First-principles data

compound	space group	system	functional	result
Sr-Mg-Pt-In compound SrMg2PtIn	I4mm, No. 107	(100) face, 13.1 Å film	HSE06	D(E) averaged from about 0.2 eV below to about 0.2 eV above EF 0.447 states/eV per atom
titanium ruthenium germanide (TiRu4Ge3)	I4/mmm, No. 139	(100) face, 4.2 Å film	r²SCAN+SOC	D(E) averaged from about 0.2 eV below to about 0.2 eV above EF 0.927 states/eV per atom
Nb-Ru compound Nb2Ru	-	(001) surface slab, about 10 Å thick, with Ta for the outermost Nb	LDA	D(E) averaged from about 0.2 eV below to about 0.2 eV above EF 1.394 states/eV per atom
BaRh2Sn	P63/mmc	(10-10) surface, 3.9 Å film	BLYP	D(E) averaged from about 0.2 eV below to about 0.2 eV above EF 1.058 states/eV per atom
Ba2N2F	C2/c	-	r²SCAN+SOC	D(E) averaged from about 0.2 eV below to about 0.2 eV above EF 0.369 states/eV per atom
palladium gold tin antimonide (PdAuSnSb)	P3m1, No. 156	-	OFR2	D(E) averaged from about 0.2 eV below to about 0.2 eV above EF 0.399 states/eV per atom; avg. Fermi velocity vF 8.557 10⁵ m/s
Ca2Rh	Fm-3m	(111) surface, 3.9 Å film	optB86b-vdW	D(E) averaged from about 0.2 eV below to about 0.2 eV above EF 0.808 states/eV per atom
LaCu3P2	C2/m	(100) surface, 19.8 Å film	HISS	D(E) averaged from about 0.2 eV below to about 0.2 eV above EF 0.188 states/eV per atom
Ag-Cu compound AgCu	P4/nmm, No. 129	(100) face, 8.5 Å film	r²SCAN	D(E) averaged from about 0.2 eV below to about 0.2 eV above EF 0.295 states/eV per atom
Sc-Ni-Zn compound Sc2Ni2Zn	-	(010) surface slab, about 8 Å thick (on the ordered crystal's own axes)	HISS	D(E) averaged from about 0.2 eV below to about 0.2 eV above EF 0.567 states/eV per atom
VW8	I4/mmm	(100) surface, 18.8 Å film	r²SCAN+rVV10	D(E) averaged from about 0.2 eV below to about 0.2 eV above EF 0.578 states/eV per atom
Ta2N (ditantalum nitride)	P-31m, No. 162	(10-11) face, 13.4 Å film	PBEsol	D(E) averaged from about 0.2 eV below to about 0.2 eV above EF 0.536 states/eV per atom
Zr-Ir-Rh-Zn compound Zr3IrRh2Zn3	P-62m, No. 189	(10-10) face, 18.8 Å film	r²SCAN+SOC	D(E) averaged from about 0.2 eV below to about 0.2 eV above EF 0.698 states/eV per atom
strontium nickel silicide (SrNiSi2)	R3m, No. 160	(11-20) face, 3.9 Å film	mBEEF	D(E) averaged from about 0.2 eV below to about 0.2 eV above EF 0.521 states/eV per atom
TaWGe2Si2	P4/mmm	-	LDA	D(E) averaged from about 0.2 eV below to about 0.2 eV above EF 0.253 states/eV per atom
Ti-Rh-Ag compound Ti4RhAg	-	(110) surface slab, about 8 Å thick, with Cu for the outermost Rh	HISS	D(E) averaged from about 0.2 eV below to about 0.2 eV above EF 0.403 states/eV per atom; spin polarisation in the vicinity of the Fermi level 7.32 %; largest single-site spin moment (m_max) 1.428 μB